DFT results

## elementary step CH<sub>3</sub>C(O)CC(CH)O* + O* → CH<sub>2</sub>C(O)CC(CH)O* + OH* on Ir(211)
rev-vdW-DF2 results
d<sub>TS</sub>(C-H), breaking bond: 1.39 Å
r(H···O) of the newly forming bond in the transition structure: 1.41 Å
transition-state imaginary-mode wavenumber with immobile slab atoms, sign dropped: 1456 1/cm
net Bader charge on the adsorbate in the activated complex: -1.36 e
ZPE difference between transition state and initial state: -0.15 eV

## e + RuO<sub>3</sub> → O + RuO<sub>2</sub>+ + 2e (dissociative ionization, gas phase)
B2GP-PLYP-D3(BJ)//ωB97X-D3(BJ) results
remark: not checked against measurements
thermodynamic threshold (T = 0 K): 14.89 eV

## low-density a-InGaZnO<sub>4</sub> (ρ = 5.24 g/cm³), O atom (bonded to 2 In and 1 Zn at 1.90 to 2.08 Å), quenched structure 8, no defects
LAK on r²SCAN geometries results
remark: such values missed their lab check; a learned potential made the glass
¹⁷O C_Q: 4.37 MHz

## SiF* + H* → HF* + Si* on Ru(0001)
optB88-vdW//rev-vdW-DF2 results
remark: not checked against measurements
energy change of the surface reaction, each species adsorbed on its own: 2.02 eV

## amorphous In-Ga oxide (In:Ga = 1:2), In atom (neighbours O at 2.09, 2.18, 2.20 and 2.42 Å; nearest metal Ga at 3.09 Å; 2.07 Å from the defect) with the most spin in its sphere at an O vacancy (charge +1; the missing O was bonded to 1 In and 2 Ga; nearest metals In at 2.1 Å, Ga at 2.3 Å, Ga at 2.4 Å, In at 3.1 Å and Ga at 3.5 Å)
HSE06 on r²SCAN geometries results
remark: a learned potential made the glass; this form is never the stable one in HSE06
atomic s spin population ρ<sub>s</sub> in the PAW sphere: 0.228 electrons
p contribution to the atom's net spin in its projector augmented-wave (PAW) sphere: 0.084 electrons
d-orbital spin population in the atom's PAW sphere: 0.001 electrons

## cubic germanium [Fd-3m, #227], substitutional Sb on the Ge site at the 30° Shockley partial dislocation, Burgers vector 1/6⟨112⟩, line along ⟨110⟩, glide plane (111), core structure: glide set, with its core atoms paired along the line, one defect per 16.1 Å of line
DFT-r2SCAN results
d<sub>NN</sub>(Sb) at the dislocation core, q = +1: 2.66 Å
Löwdin atomic charge of Sb at the dislocation core (defect charge state +1): 0.32 e
lowest-energy site to core center distance (q = +1): 2.1 Å
excess Voronoi cell volume in the defect-free core at its preferred segregation site (charge state +1): 8.5 %

## beta-gallium sesquioxide [C2/m, #12], Ni at the Ga position (NiGa), lowest-energy structure taken separately for each charge
DFT-HSE06 results
remark: the supercell may bias an open shell's anisotropy; not checked against measurements
hydrostatic strain-induced shift in formation energy for charge state q = 0 at ΔV/V = -1.5%: -44 meV
hydrostatic strain-induced shift in formation energy for charge state q = 0 at ΔV/V = +1.5%: 41 meV
formation energy at -2% (001) biaxial strain relative to the unstrained crystal, q = 0: -100 meV
formation energy at +2% (001) biaxial strain relative to the unstrained crystal, q = 0: 83 meV
change in defect formation energy at -1% strain under uniaxial stress along [100], charge state 0: -36 meV
change in defect formation energy at +1% strain under uniaxial stress along [100], charge state 0: 31 meV

## HfO<sub>2</sub>:Mg (Pca2₁, 3.12% cation-site substitution, 1.56% of O sites vacant for charge balance), (111) film, -1% biaxial strain, Hf<sub>31</sub>MgO<sub>63</sub> SQS cell, single domain, axis 1 = long axis, axis 3 ∥ P (fluorite reference)
r²SCAN+rVV10 results
remark: not checked against measurements
e<sub>33</sub>: -1.40 C/m2
e<sub>31</sub>: -1.25 C/m2
e<sub>32</sub>: -1.40 C/m2
e<sub>15</sub>: -0.19 C/m2
e<sub>24</sub>: 0.62 C/m2

## Ge(OEt)4 adsorbed on bare Cu(111), coverage 0.67 per nm², reacted: split into GeC6H15O3 (on Cu) and C2H5O (on Cu), 1 Ge-O bond opened
r²SCAN+rVV10 results
remark: this method missed its lab check; other products may be lower
reactive adsorption energy E<sub>ads</sub> vs. gas-phase adsorbate (more negative = stronger binding): -2.41 eV

## CCHCH<sub>2</sub>O/Co(0001) adsorption system
optB88-vdW//rev-vdW-DF2 results
remark: the same calculation in rev-vdW-DF2 missed its lab check
formation energy w.r.t. CH<sub>4</sub>(g) + H<sub>2</sub>O(g) + H<sub>2</sub>(g): 3.20 eV

## a free-standing (010) film of 6 cation layers cut from polar orthorhombic (Pca21) ZrO2, polar axis c, with 1 H2O taken up on each face per 27 Å² cell
r²SCAN+rVV10 results
remark: not checked against measurements; sensitive to the arrangement of H
absolute difference in E<sub>vac</sub> between the top and bottom surfaces: 0.00 eV
ionisation energy change ΔIE from the bare film (bulk band-edge reference, two-face average): -0.74 eV

## amorphous SiO<sub>2</sub> with 4.1×10¹⁴ OH/cm², reaction [C5H13O2Si]* + Ru(chd)(CO)3 → [C5H13O2Si]Ru(chd)(CO)2* + CO (Ru(chd)(CO)3 = tricarbonyl(1,3-cyclohexadiene)ruthenium) at a full inhibitor layer of trimethoxy(propyl)silane (bound by Si(nPr)(OMe)3 + H* → SiC5H13O2* + CH4O; 2.8 per nm²), less one molecule per cell,, 1.45 nm² supercell
rev-vdW-DF2//r²SCAN+rVV10 results
remark: not checked against measurements; an unconfirmed saddle; one patch of a glass that a learned potential made; the slab has a lower form
transition-state energy referenced to the reactants at infinite separation: 1.23 eV
barrier height measured from the adsorbed state: 1.89 eV

## Al(CH<sub>3</sub>CH(CH<sub>2</sub>)CH<sub>3</sub>)Cl* → AlCl* + CH<sub>3</sub>CH(CH<sub>2</sub>)CH<sub>3</sub>* on the Al/Rh-terminated RhAl(110) surface
r²SCAN+rVV10//rev-vdW-DF2 results
remark: the same calculation in rev-vdW-DF2 missed its lab check
transition-state energy relative to the adsorbed reactant: 0.34 eV

## cubic elemental tantalum [Im-3m, #229], free-standing (110) slab, 1.17 nm thick,, 5 layers of atoms, upper face decorated with ordered nitrogen adatoms (6.5 nm⁻²), J ∥ [001], T = 300 K
PBEsol on rescaled r²SCAN geometries results
remark: not checked against measurements
ballistic electrical conductance per unit transverse length: 21.2 G₀/nm
ballistic conductance normalised to cross-sectional area: 1.42 ×10¹⁵ S/m²
Sharvin conductance per unit area relative to the bulk value: 0.766
σ/σ<sub>bulk</sub> (same constant τ): 0.591
ballistic conductance ratio G/G<sub>clean</sub> (same crystallographic direction): 0.846

## θ-TaN [P-6m2], interstitial H, in the lowest form on its migration path
DFT-PBEsol results
remark: not checked against measurements
trace of the relaxation volume tensor: 2.4 Å^3

## BH<sub>3</sub>/Mo(110) adsorption system
r²SCAN+rVV10//rev-vdW-DF2 results
remark: the same calculation in rev-vdW-DF2 missed its lab check on binding energies
free energy of adsorption with harmonic vibrational contributions at 200 °C and 10 Pa: -1.98 eV
free energy of adsorption with harmonic vibrational contributions at 300 °C and 10 Pa: -1.73 eV
free energy of adsorption with harmonic vibrational contributions at 400 °C and 10 Pa: -1.48 eV

## AlN(10-10) with 1 ML NH<sub>2</sub> atop surface Al and 1 ML H atop surface N (one per site), band of the symmetric N-H stretch of weakly hydrogen-bonded NH2 bonded to Al (one mode per cell) at the reacting site after the step N-H* + Hf(NMe2)4 → N-Hf(NMe2)3* + HNMe2, cell area 0.9 nm²
r²SCAN+rVV10 results
remark: noisy force constants; the product may have lower forms; rough for a hydrogen-bonded group
ν<sub>anh</sub> (Morse estimate): 3319 1/cm

## gallium monoarsenide, Ge at the Ga position (GeGa), q = +1, defect density 1×10²⁰ cm⁻³, without phonon-carrier scattering
r²SCAN + T-matrix and Boltzmann transport results
remark: this method missed its lab check on dopants that give free carriers; the defect's scattering is probably a little low
average rate of phonon scattering by defects at 0.5 THz: 0.0010 ns⁻¹
average rate of phonon scattering by defects at 1 THz: 0.018 ns⁻¹
average rate of phonon scattering by defects at 1.5 THz: 0.16 ns⁻¹
average rate of phonon scattering by defects at 2 THz: 2.2 ns⁻¹
average rate of phonon scattering by defects at 3 THz: 5.5 ns⁻¹
average rate of phonon scattering by defects at 4 THz: 0.87 ns⁻¹

## the transition state for diffusion of O into the W(110) surface, 1.8 O atoms/nm², between its most stable site on the surface and that 2.15 to 4.3 Å deep
rev-vdW-DF2 results
O z-coordinate relative to the top atoms of the clean slab (positive towards vacuum): -2.32 Å
nearest O–W separation: 1.95 Å
Bader charge on O: -1.25 e

## monolayer GeSe in the SnS structure, initially polar structure relaxed at +4% zigzag strain and fixed armchair cell length
DFT-r2SCAN results
remark: not checked against measurements
VBM relative to the vacuum level above: -5.278 eV
energy of the conduction band bottom with the top-side vacuum level set to zero: -3.407 eV

## bixbyite In2O3 [Ia-3], interstitial O, charge -1, spin 1/2, about C1 symmetry, nucleus: O with 4 In at 2.14 to 2.21 Å, 2.67 Å from the atom with the most spin
PBEsol on HSE06 geometries results
remark: this charge is never the stable one
isotropic hyperfine parameter a for ¹⁷O: -6.42 MHz
anisotropic ¹⁷O hyperfine coupling constant b (A∥ = a + 2b): -8.82 MHz
¹⁷O quadrupolar coupling constant C<sub>Q</sub>: 1.27 MHz
spin density integrated over the atom's Voronoi cell: 0.052 electrons

## gaseous PtOCl2, name: dichlorooxoplatinum
ωB97M-V without VV10//ωB97X-D3(BJ) results
remark: not checked against measurements; a ground state's spin is unsure
isotropic static electronic polarizability: 10.9 Å^3

## gaseous C2F5CH=CH2, name: 3,3,4,4,4-pentafluoro-1-butene
ωB97M-V//ωB97X-D3(BJ) results
C 2p contribution to the orbital from which the electron is removed in vertical ionisation: 91 %
root-mean-square radius of the orbital emptied on vertical ionisation: 1.4 Å

## H/Si(111) at a coverage of one H on every top-layer Si atom, etch step (*Si)3Si(OH) + HF(g) → (*Si)2SiF(OH) + *SiH (HF breaking the Si-Si back bond), 1.15 nm² surface cell
transition-state theory on HSE06-D3(BJ)//r²SCAN+rVV10 with a CCSD(T) cluster correction results
remark: r2SCAN+rVV10 missed its lab check on barriers
log10 of the elementary-step rate per free surface site in s⁻¹ from the gas at p = 1 Torr and T = 25 °C: -27.1
log10 of the elementary-step rate per free surface site in s⁻¹ from the gas at p = 1 Torr and T = 250 °C: -14.3
log10 of the elementary-step rate per free surface site in s⁻¹ from the gas at p = 1 Torr and T = 600 °C: -7.4
log10 k (k in s⁻¹, reaction from the adsorbed state, 25 °C): -23.8
log10 k (k in s⁻¹, reaction from the adsorbed state, 250 °C): -8.6
log10 k (k in s⁻¹, reaction from the adsorbed state, 600 °C): -0.5